* LaCu2SnSb (space group P4/nmm), (110) surface, 8.8 Å film: HSE (remark: doubtful: it includes the strain energy of another functional's geometry) E_surf 0.86 J m⁻²
* TaCu2Al(110) slab (space group #99), 4.0 Å film: HSE (remark: doubtful: it includes the strain energy of another functional's geometry) E_surf 1.84 J m⁻²